First-principles data

a-InGaZnO4, nearest metal to an H on metal at an O vacancy holding one H (charge -1; with two electrons trapped on metals)
functional: HSE06 ΔSCF on r²SCAN geometries
remark: not checked against measurements; a learned potential made the glass; without the cell's charged background, about 0.2 eV higher per unit of positive charge; some sites may ionize in a larger cell; some sites include a lasting rearrangement of the glass; most sites are probably less stable than at charge +1
Zn 2p XPS binding-energy shift from the element's average in the defect-free film (mean over 15 Zn-occupied sites): 0.13 eV
Zn 2p binding energy minus its mean value in the defect-free film (minimum over 15 Zn sites): -0.17 eV
highest zinc 2p binding-energy shift among the 15 sites occupied by zinc, with that element's mean in the defect-free film taken as zero: 0.53 eV
average Zn 2p BE shift for the 12 sites with 3 O and 1 H nearest neighbors (vs. the Zn mean in the defect-free film): 0.14 eV
average Zn 2p BE shift for the 3 sites with 4 O and 1 H nearest neighbors (vs. the Zn mean in the defect-free film): 0.08 eV

amorphous InGaZnO_x (In/Ga/Zn molar ratio 1/1/2), Ga atom (with a share of the trapped electrons; neighbours O at 1.87, 1.87, 2.16 and 2.34 Å; nearest metal Ga at 2.68 Å; 1.59 Å from the defect) at an O vacancy (charge 0; the missing O was bonded to 2 Ga and 1 Zn; nearest metals Ga at 1.6 Å, Ga at 1.6 Å, Zn at 2.4 Å, Zn at 3.2 Å and Zn at 3.6 Å)
functional: HSE06 ΔSCF on r²SCAN geometries
remark: not checked against measurements; a learned potential made the glass
Ga 2p XPS binding energy shift vs. the mean over Ga atoms in the defect-free film: -0.18 eV

amorphous InGaZnO_x (In/Ga/Zn molar ratio 3/1/1), In atom (bonded to 5 O; 3.55 Å from the defect) at an O vacancy holding one H (charge +1; as H on metal; the missing O was bonded to 2 In and 1 Zn; nearest metals In at 1.9 Å, In at 2.2 Å, Zn at 3.0 Å, Ga at 3.2 Å and In at 3.7 Å)
functional: r²SCAN
remark: such values missed their lab check, which had only other elements; a learned potential made the glass; includes a lasting rearrangement of the glass
¹¹⁵In quadrupolar coupling constant C_Q: 313 MHz
electric field gradient asymmetry parameter: 0.55

Si, zinc at a substitutional site next to boron at a substitutional site, charge 0, spin 1/2, about Cs symmetry, nucleus: Si with 4 Si at 2.36 to 2.37 Å, 3.81 Å from the atom with the most spin, mean of 2 alike, the lower in isotropic coupling's size of 2 such
functional: PBEsol on HSE06 geometries
remark: the ground state is unsure; probably depends on the cell's size; the isotropic part lacks core polarization
²⁹Si Fermi contact term: -4.74 MHz
anisotropic ²⁹Si hyperfine constant b (A∥ = a + 2b): -2.40 MHz

3-atom Al cluster on the Cu(111) surface, lowest form found, unreacted with the surface
functional: r²SCAN+rVV10
remark: this method missed its lab check
per-atom dissociation energy of the supported cluster into isolated adatoms: 0.27 eV
detachment energy of one atom to an isolated adatom: 0.51 eV
formation energy per atom relative to the bulk metal: 0.13 eV
average energy per atom needed to remove all atoms of the cluster from the surface to vacuum as free atoms: 3.60 eV

Co(SiCl3)⁻ formation from gaseous Co(SiCl3)(CO) by electron-induced dipolar dissociation with loss of CO⁺
functional: B2GP-PLYP-D3(BJ)//ωB97X-D3(BJ)
remark: not checked against measurements; a ground state's spin is unsure
thermochemical threshold at 0 K: 14.00 eV

amorphous InGaZnO_x (In/Ga/Zn molar ratio 10/1/1), O atom (bonded to 4 In; 3.45 Å from the defect) at an O vacancy (charge +2; the missing O was bonded to 4 In; nearest metals In at 2.1 Å, In at 2.3 Å, In at 2.7 Å, In at 2.9 Å and In at 3.2 Å)
functional: HSE06 on r²SCAN geometries
remark: such values missed their lab check; a learned potential made the glass
oxygen-17 quadrupolar coupling C_Q: -2.64 MHz

clean monoclinic HfO2(-111) surface, surface Hf atom (bonded to 6 O, and to N of the adsorbate; 1.1 Å below the adsorbate-free surface's top heavy atom) beside intact adsorbed aniline, coverage 0.76 per nm²
functional: HSE06 ΔSCF on r²SCAN+rVV10 geometries
remark: its lab check passed, but had no case like this; less sure for a transition metal in a compound
EB(Hf 4f7/2) − EB(substrate Hf 4f7/2): 0.18 eV

bare Mo(110), surface Mo atom (bonded to H and 10 Mo, and to C and Al of the adsorbate; 0.1 Å above the adsorbate-free surface's top heavy atom; one of 3 alike) beside intact adsorbed AlEt3, coverage 0.89 per nm²
functional: r²SCAN+rVV10
remark: at best metastable, as a reacted form is lower
interatomic distance between bonded Mo and H atoms: 2.08 Å
shortest Mo–Mo bond: 2.71 Å
max. Mo-Mo bond distance: 3.18 Å
Mo–C bond length to the adsorbate: 2.57 Å
Mo–Al bond length to the adsorbate: 2.69 Å

the reaction HCO* → CH* + O* on Ir(111) precovered with 7.8 O per nm², 1.03 nm² cell
functional: RPBE//rev-vdW-DF2
forward barrier Ea,fwd, referenced to the adsorbed reactant: 1.96 eV
reverse activation barrier from the separately adsorbed products: 0.94 eV
transition-state destabilization relative to the clean surface, both energies referenced to the gas (positive = less stable): 1.33 eV

gas-phase EI fragmentation RhClBr + e⁻ → [RhCl]⁺ + Br + 2e⁻
functional: ωB97M-V//ωB97X-D3(BJ)
remark: not checked against measurements
thermochemical threshold at 0 K: 11.47 eV

CaSi2 [R-3m], Si vacancy, the 6c Si site whose nearest neighbor is Si at 2.43 Å
functional: r²SCAN + defect scattering theory
remark: not checked against measurements; may not be converged with the cell's size
average residual resistivity per at.% over crystal directions, dilute limit: 50.5 μΩ cm per at.%
specific residual resistivity along the a axis (dilute limit): 41.0 μΩ cm per at.%
residual resistivity increase per at.% of defects along [001], dilute limit: 69.6 μΩ cm per at.%

the gas-phase dissociation AlMe2(OEt) → AlMe(OEt) + CH3
functional: CCSD(T)//ωB97X-D3(BJ)
remark: not checked against measurements
dissociation energy at 0 K: 3.53 eV

gas-phase ion-pair dissociation e⁻ + SbHBr → SbH⁺ + Br⁻ + e⁻
functional: B2GP-PLYP-D3(BJ)//ωB97X-D3(BJ)
remark: not checked against measurements
thermochemical threshold at 0 K: 7.96 eV

W(110) (clean surface), (cyclopentadienyl)tris(dimethylamido)hafnium adsorbed on a full inhibitor layer of butanoic acid (bound by nPrCOOH → C4H7O* + O* + ½ H2; 4.0 per nm²), less one molecule per cell,, 1.48 nm² cell
functional: transition-state theory on rev-vdW-DF2//r²SCAN+rVV10
remark: not checked against measurements; with estimated vibrations
molecular desorption activation energy from the local Arrhenius slope at 250 °C: 1.47 eV
log10 of the molecular desorption rate constant in s⁻¹ at 150 °C: 6.5
log10 of the molecular desorption rate constant in s⁻¹ at 250 °C: 9.8
log10 of the molecular desorption rate constant in s⁻¹ at 350 °C: 12.1

anatase TiO2 supercell of 8 formula units with 1 In and 1 P substituting for Ti, lowest arrangement found, stress-free, space group Cm
functional: r²SCAN+rVV10
remark: not checked against measurements
effective CN of In atoms: 5.5
largest In displacement magnitude u_max from ideal positions: 0.16 Å
avg. bond distance for P: 1.638 Å
minimum first-shell bond length R_min of P: 1.585 Å
effective CN of P atoms: 4.7
largest P displacement magnitude u_max from ideal positions: 0.36 Å

dissociative attachment of a free electron to CoBr(CO)3 (gas phase, products Co(CO)3⁻ and Br)
functional: PBE0-D3(BJ)//ωB97X-D3(BJ)
remark: not checked against measurements; the double hybrid and the other functionals disagree; a ground state's spin is unsure
thermochemical threshold at 0 K: 1.44 eV

the gas-phase dissociative ionization e⁻ + SiCpMe3 → SiMe3 + Cp⁺ + 2 e⁻
functional: B2GP-PLYP-D3(BJ)//ωB97X-D3(BJ)
remark: not checked against measurements
thermochemical threshold at 0 K: 11.44 eV

SiO2(101) (α-cristobalite, single SiOH: 4.9 nm⁻²), O atom (in C2HO3Ru; bonded to H and Ru; accepting an H bond from O) of the adsorbed product of the step O-Ru(C5H5)(CO)2* + H2O → O-Ru(OH)(CO)2* + CpH (earlier: RuCpEt(CO)2 binds at O-H and loses Et as C2H6), coverage 0.61 per nm²
functional: HSE06 ΔSCF on r²SCAN+rVV10 geometries
remark: not checked against measurements; the product may have lower forms
XPS chemical shift of O 1s vs. O bonded to 2 H in H2O(g): -2.22 eV

one Li atom on free-standing monolayer 1H-WSe2 with two neighbouring Se vacancies in the upper face, where it lands from above
functional: r²SCAN+rVV10
remark: this method missed its lab check
out-of-plane position relative to the sheet centre plane: 2.35 Å

clean Si0.5Ge0.5(001)-2×1, band of the rock of SiH3 bonded to Si (mixed with the motion of the slab's own bonds; 2 modes per cell) at the reacting site after the step SiH4(g) → SiH3* + H* (at the two atoms of one dimer (bare Si and bare Si)), 2.5 nm² cell
functional: GGA-PBEsol
remark: the product may have lower forms
harmonic band position averaged over modes with intensities as weights: 486 1/cm

wurtzite BeO [P63mc], interstitial H, charge +1, C3v symmetry, local vibrational mode: the only one, mainly a stretch of O-H
functional: HSE06 at r²SCAN's lattice
ν_harm: 3935 1/cm

gas-phase DEA reaction SnCl3Br + e⁻ → SnCl2Br + Cl⁻
functional: PBE0-D3(BJ)//ωB97X-D3(BJ)
remark: not checked against measurements
thermochemical threshold at 0 K: -0.07 eV

polar orthorhombic (Pca21) HfO2 with Bi on 6.25% of the cation sites and compensating vacancies on 1.56% of the O sites, stress-free, one quasi-random Hf30Bi2O63 cell
functional: r²SCAN
average clamped static dielectric constant: 22.8
clamped static relative permittivity along a (long axis): 20.3
strain-clamped static dielectric constant εbb: 24.0
static k value along the polar c axis at fixed strain: 24.0